* gas-phase bond fission of CF3NO yielding CF3N + O, parent molecule: trifluoronitrosomethane: ωB97M-V//ωB97X-D3(BJ) (remark: not checked against measurements) BDE at 0 K 5.05 eV
* gaseous sulfur dioxide (SO2), S atom (bonded to 2 O), molecule in isolation: HSE06 ΔSCF on r²SCAN+rVV10 geometries EB(S 2p3/2) (E_vac = 0, calibrated to one experimental line) 174.97 eV, S 2p3/2 core-level shift with respect to S bound to 2 H atoms in gaseous H2S 4.76 eV
* Al2O3 on Al0.25Ga0.75N(0001), Al atom (bonded to 3 N at 1.86 Å; 2.0 Å from the defect's centre; 6.0 Å into the Al0.25Ga0.75N from the interface at the Ga face (0001) of Al0.25Ga0.75N) at an N vacancy (charge +1; 6.1 Å into the Al0.25Ga0.75N from the interface at the N face (000-1) of Al0.25Ga0.75N) in a stack: PBEsol ΔSCF on HSE06 geometries (remark: atoms' shifts narrowly missed their lab check; one small model of the interface; the glass has partly ordered; the frozen core made Al's shifts 12% off in test molecules) defect-induced shift in the Al 2p binding energy of the same atom 0.77 eV, contribution of initial-state effects to the aluminum 2p XPS shift compared with the same atom without the defect 1.11 eV, core-hole screening contribution to the Al 2p shift with respect to the same atom in the absence of the defect -0.34 eV
* clean (10-10)-oriented In0.25Ga0.75N surface, reaction NH3(g) → NH2* + H* (dissociative adsorption; NH2 goes to the Ga atom and H to the N atom) at two bonded surface atoms (bare Ga and bare N), cell cross-section 1.39 nm² parallel to the surface: rev-vdW-DF2//r²SCAN+rVV10 (remark: not checked against measurements; one random arrangement of the alloy) adsorption energy of the reactant before it reacts (negative values mean binding) -1.47 eV, overall reaction energy, from the separated reactants to the product -1.81 eV
* PF3 adsorbed on Ru/Si-terminated CsCl-type RuSi(110): r²SCAN+rVV10//rev-vdW-DF2 (remark: the same calculation in rev-vdW-DF2 missed its lab check) Ead (negative = bound) -1.89 eV, reaction energy to form it from the gases HF, PH3 and H2 -3.28 eV
* hydroxylated wurtzite ZnO(0001) surface at a bridging OH coverage of 5.6 nm⁻², band of the bend of OH bonded to three Zn (the lower in wavenumber of 2 such; one mode per cell) at the reacting site before the step O-H* + MoO2Cl2 → O-MoO2Cl* + HCl, cell covering 1.1 square nanometres: r²SCAN+rVV10 (remark: such values missed their lab check in r2SCAN+rVV10; the slab has an unscreened polarization field; less sure, as it couples to atoms that were held) harmonic frequency 437 cm^-1, harmonic wavenumber after deuteration (H → D) 345 cm^-1
* In at the Cu(111)/Ta-terminated rock-salt TaN(111) coincidence interface, substitution at the most open Cu site, coverage one solute per 0.72 nm², 13 and 9 surface cells matched, relative rotation 13.9°, TaN strained -2.3% and -2.3%: DFT-r2SCAN (remark: not checked against measurements; an idealized interface, with no sites tried inside the TaN; the partner has distorted) impurity segregation energy with respect to the substitutional position in bulk Cu (negative = attractive) -0.14 eV
* an O vacancy near the interface of SiO2 on Si(001), 1.3 Å into the amorphous SiO2 from interface 1, total charge +1, reaction: Si-H-Si → Si-Si + H on a nearby anion: r²SCAN + transition-state theory with a kT/h prefactor (remark: one path at one site in one model; the products have a lower arrangement; not checked against measurements) log10 of the ZPE-corrected reverse rate constant in s⁻¹ at 125 °C -3.3, log10 of the ZPE-corrected reverse rate constant in s⁻¹ at 400 °C 3.5